DFT results

Calculations on the Cu<sub>Zn</sub>-Mg<sub>Zn</sub> associate in B4 ZnO (charge 0, spin 1/2, about C1 symmetry, nucleus: Cu with 4 O at 1.89 to 2.04 Å, part of the defect and with the most spin) with HSE06 hybrid DFT (remark: transition-metal guests' couplings missed their lab check; the orbital term is left out, and may be large) yield a ⁶³Cu anisotropic hyperfine constant b (A∥ = a + 2b) of 285 MHz.